Simulation summary

Within r2SCAN, the (0001) surface of Co2Pt3Ni (P-3m1) (6.4 Å film) is found to have a work function Φ of 4.92 eV.